V_Si near the nitrided SiO$_{2}$/4H-SiC interface on the polar faces (5.8 Å into the 4H-SiC from interface 1, the Si face, (0001), of 4H-SiC against nitrided SiO2, at a site bonded to 4 C, Fermi level at the VBM of 4H-SiC, against Si) was studied in r2SCAN (remark: one site in one model; the defect moves or rebonds away from this site; includes a wider rearrangement of the stack; not checked against measurements), where its formation energy of the defect with charge q = +1 equals 5.12 eV.
Within HSE06, magnesium–nitrogen-vacancy complex, with magnesium on the boron sublattice, in a free-standing hexagonal BN monolayer (remark: depends on the cell's size; not checked against measurements) is found to have a pair binding energy (neutral pair from neutral constituents, energy released on pairing) of 5.98 eV.